Computed values

Ga2SiTe (I-42d) by PBEsol, with HSE06's band energies → electron mobility along c, where the crystal is tetragonal, trigonal or hexagonal 130 cm²/(V s)